Simulation summary

DFT (PBEsol) predicts that Cd3ZnSeTe3 in R3m has a conduction-band effective mass of 0.05 m_e. GLLB-SC predicts that SnSi₄Ge₅ in I4̄ (under uniaxial strain of +0.8% in the [001] direction) has a conduction-band effective mass of 0.27 m_e.